wurtzite MgSe in No. 186, [1-100] axis strained by +2.25%, remaining dimensions unchanged; DFT (r2SCAN); strain energy E_s: 3.031 meV per atom; axial stress under uniaxial loading (tensile positive): 1.668 GPa
Co2HfGa in No. 123, +1.5% equibiaxial strain in (001); hybrid DFT (HSE06) (remark: doubtful); strain energy E_s: 5.861 meV per atom
Ta9Sn2Pb in No. 12, -3.6% equibiaxial strain in (100); PET-OMAD-S (machine-learned potential); strain energy E_s: 19.46 meV per atom; avg. in-plane stress (+ = tension): -2.764 GPa
cubic TiS2 in No. 227, +6.75% shear, axes [110] and [001]; PET-OMat-S (machine-learned potential); strain energy E_s: 9.314 meV per atom; σ_shear: 2.286 GPa
ZrNbV4 in No. 216, [111] axis strained by +1%, remaining dimensions unchanged; PET-OMAD-S (machine-learned potential); strain energy E_s: 0.757 meV per atom; axial stress under uniaxial loading (tensile positive): 1.647 GPa
InGa2P2As in I-4m2, +1.2% biaxial strain in the (001) plane; DFT (PBEsol); strain energy E_s: 1.968 meV per atom; avg. in-plane stress (+ = tension): 1.289 GPa
SnGe5N8 in F-43m, -1.6% biaxial strain in the (001) plane; r2SCAN+SOC; strain energy E_s: 6.139 meV per atom; avg. in-plane stress (+ = tension): -6.001 GPa
Pb2CdS2Se in No. 8, +3% equibiaxial strain in (001); DFT (r2SCAN); strain energy E_s: 8.902 meV per atom; avg. in-plane stress (+ = tension): 1.657 GPa
RbAg2RhF6 in No. 148, -0.8% equibiaxial strain in (11-20); DFT (PBEsol); strain energy E_s: 0.271 meV per atom; avg. in-plane stress (+ = tension): -0.330 GPa
CsRb2KH4 in P4/mmm, -1.5% biaxial strain in the (001) plane; PET-OMat-S (machine-learned potential); strain energy E_s: 1.135 meV per atom; avg. in-plane stress (+ = tension): -0.442 GPa
ScAlN2 in C2/m, +2% uniaxial strain along [100]; WC; strain energy E_s: 5.665 meV per atom; axial stress under uniaxial loading (tensile positive): 9.115 GPa
Bi2OS2 in No. 129, +3% equibiaxial strain in (001); PET-MAD-S 1.6+D3(BJ) (machine-learned potential); strain energy E_s: 20.94 meV per atom; avg. in-plane stress (+ = tension): 4.973 GPa
SiSe2 in No. 122, biaxially strained by +3.6% in the (001) plane, cell otherwise fixed; OFR2; strain energy E_s: 8.112 meV per atom; avg. in-plane stress (+ = tension): 1.400 GPa
ordered Ga0.6Al0.4As0.6P0.4 in No. 8, +0.75% shear, axes [001] and [010]; DFT (PBEsol); strain energy E_s: 0.218 meV per atom; σ_shear: 0.428 GPa
Ag2VPO6 in No. 12, -1% equibiaxial strain in (010); DFT (r2SCAN); strain energy E_s: 1.031 meV per atom; avg. in-plane stress (+ = tension): -1.378 GPa
Ag2Cu2TiTe4 in No. 121, +1.5% equibiaxial strain in (001); r2SCAN+rVV10; strain energy E_s: 2.242 meV per atom; avg. in-plane stress (+ = tension): 0.906 GPa